First-principles data

Crystal & Symmetry & System & Functional & Remark & Result \\
\hline
monoclinic ordered K$_{0.5}$Rb$_{1.5}$TeBr$_4$I$_2$ & Pm & - & HSE06 & - & crystallographic density D$_x$ 3.859 g/cm3; mean NN distance 2.948 Å; lattice parameter a 8.130 Å; b-axis lattice constant 7.889 Å; unit-cell edge length c 11.40 Å; conventional-cell β 91.77 degrees \\
hexagonal SnPdY & P$\bar{6}$2m & - & PBEsol & - & second-order elastic constant C$_{33}$ 126.0 GPa; second-order elastic constant C$_{44}$ 62.33 GPa; Voigt-Reuss-Hill Poisson ratio ν$_{VRH}$ 0.310 \\
CdZn2S3 & Cm & neutral Zn vacancy (site 4 of 4), 36-atom cell & BEEF-vdW & doubtful: the moment doesn't fit the electron count, so bands are partly filled on this k-mesh & calculated largest energy gap near the Fermi level 1.813 eV; calculated energy gap between occupied and unoccupied states 0.000 eV \\
(110) tetragonal AuRuTi$_2$ surface & P4/mmm & 4.3-Å-thick slab & BEEF-vdW & - & work function 4.29 eV \\
(110) cubic SnAuCu surface & F$\bar{4}$3m & 10.7-Å-thick slab & r2SCAN+SOC & - & work function 4.63 eV \\
BeZn2Te3 & Imm2 & - & HSE12 & - & calculated lowest direct bandgap 3.081 eV \\
tetragonal AlZn$_2$Cu & I4/mmm & V$_\text{Zn}^{0}$ defect, 36-atom supercell, referenced to the pure elements & r2SCAN & - & ΔE$_f$ 0.42 eV \\
(11$\bar{2}$0) rhombohedral CaSrNCl surface & R3m & 3.7-Å-thick slab & r2SCAN & - & valence band maximum below the vacuum level 2.55 eV \\
rhombohedral ZnMgCu$_7$Ca$_3$ & R3m & - & MACE-MPA-0 (machine-learned potential) & - & G$_{Hill}$ 23.98 GPa; VRH Young's modulus 63.58 GPa; Γ-point frequency of the computational cell's topmost phonon branch 268.6 cm-1; mixing enthalpy with respect to R$\bar{3}$m Ca$_3$Cu$_7$Zn$_2$ and R$\bar{3}$m Ca$_3$Cu$_7$Mg$_2$ -0.307 meV per atom; Voigt-Reuss-Hill Poisson ratio ν$_{VRH}$ 0.326; longitudinal wave velocity of the polycrystalline aggregate 4.232 km/s \\
tetragonal ZnCoY$_2$ & P4/mmm & Y$_\text{Zn}^{0}$ defect, 32-site supercell & r2SCAN & - & N(E) within ~0.4 eV of E$_F$ 0.599 states/eV per atom; degree of spin polarisation around E$_F$ 4.03 %; total spin magnetic moment of the cell 6.317 μ_B; maximum spin magnetic moment on a single atom 1.525 μ_B \\
tetragonal ZnPt$_6$Sc & P4/mmm & Hg$_\text{Zn}$ defect, 1/4 substitution & LDA & doubtful: it includes the strain energy of another functional's geometry & substitution energy E$_{sub}$ 1.48 eV \\
tetragonal HfRb$_2$ClBr$_5$ & I4mm & V$_\text{Rb}^{0}$ defect, 36-atom supercell, referenced to the pure elements & MACE-MPA-0 (machine-learned potential) & doubtful: the cell's symmetry or starting geometry may have kept it from a lower structure & ΔE$_f$ 3.09 eV \\
VSnS2Se2 & P-3m1 & Sb substituting for Sn, 1 in 4 & MACE-MPA-0 (machine-learned potential) & doubtful: it includes the strain energy of another functional's geometry & substitution energy E$_{sub}$ 0.76 eV \\
Hf2Ta2CN3 & P-3m1 & (11-20) surface, 7.7 Å film & HISS & - & work function 4.30 eV \\
(101) tetragonal Au$_3$Pd$_4$Ti$_4$ surface & I4/mmm & 9.9-Å-thick slab & r2SCAN & - & N(E) within ~0.2 eV of E$_F$ 0.923 states/eV per atom \\
Mg4Au2Sn & R-3m & - & AM05 & - & N(E) within ~0.4 eV of E$_F$ 0.333 states/eV per atom \\
(010) monoclinic Cs$_2$Ge$_3$Te$_5$ surface & C2/m & 6.5-Å-thick slab & r2SCAN+rVV10 & - & E$_{surf}$ 0.30 J/m2 \\
hexagonal RhLaGe & P6$_3$/mmc & - & HSE06 & - & calculated bandgap 0.00 eV \\
rhombohedral Zr$_3$CN & R3m & Hf$_\text{Zr}$ defect (next to 3 N), 1/21 substitution & MACE-MPA-0 (machine-learned potential) & - & substitution energy E$_{sub}$ -0.07 eV \\
Cs2TaOCl5 & I4mm, #107 & neutral interstitial Ar atom, vs. pure elements, 36 atoms/cell & PET-OMat-S+D3(BJ) (machine-learned potential) & - & ΔE$_f$ 0.91 eV \\
ZnMn$_2$C & - & (11$\bar{2}$0)-oriented slab, ~8 Å thick, indexed on the ordered crystal's axes, outermost Mn replaced by Fe & HSE06 & doubtful & work function 4.29 eV \\
Au3TaSe3S & R3m & - & r2SCAN & - & S-wave velocity of the polycrystalline material 1.474 km/s; elastic-constant Debye temperature T$_D$ 162.1 K \\
hexagonal ordered Ba$_{0.5}$Ca$_{0.5}$GaSi & P6$_3$/mmc & V$_\text{Ba}^{0}$ defect, 36-atom supercell, referenced to the pure elements & r2SCAN+SOC & - & ΔE$_f$ 2.55 eV \\
Na2PdH4 & I4/mmm & - & LDA & - & calculated lowest direct bandgap 2.077 eV \\
WOBr2I2 & C2/m & - & vdW-DF-cx & - & formation enthalpy -1.29 eV atom⁻¹ \\
monoclinic Pt$_3$Rh$_4$Fe$_2$ & C2/m & - & PBEsol & not the ground state & net magnetization 0.76 μ_B/atom \\
Ir2CoNi & - & (100) film, about 7 Å thick, with Fe for the outermost Co & HSE06 & - & maximum spin magnetic moment on a single atom 3.541 μ_B \\
Co4PdNi & P3m1 & (11-20) surface, 5.1 Å film & HSE06 & doubtful: the run may have ended in a false, metastable or unconverged electronic or spin state & net magnetization 1.58 μ_B/atom \\
ScIrCoIn & F-43m & (110) surface, 6.7 Å film & r2SCAN & - & N(E) within ~0.2 eV of E$_F$ 0.709 states/eV per atom \\
rhombohedral Sn$_6$GaIn$_8$ & R$\bar{3}$ & - & SCAN+rVV10 & - & N(E) within ~0.4 eV of E$_F$ 0.440 states/eV per atom \\
tetragonal Pd$_6$NbSc & P4/mmm & V$_\text{Nb}^{0}$ defect, 32-site supercell & r2SCAN & - & N(E) within ~0.4 eV of E$_F$ 0.494 states/eV per atom \\
Sc3Se & Pnma & In substituting for Sc (14-fold site), 1 in 24 & r2SCAN+SOC & - & N(E) within ~0.4 eV of E$_F$ 0.889 states/eV per atom \\